Q: What does r2SCAN+rVV10 give for a surface Hf atom (bonded to 6 O, and to O of the adsorbate; 0.8 Å below the adsorbate-free surface's top heavy atom) beside adsorbed atomic O on bare monoclinic-phase HfO2 (-111) substrate (surface coverage 0.76 nm⁻²)?
A: The smallest bonded Hf–O distance is 1.98 Å, the max. Hf-O bond distance is 2.25 Å and the Hf(surface)-O(adsorbate) bond distance is 2.30 Å.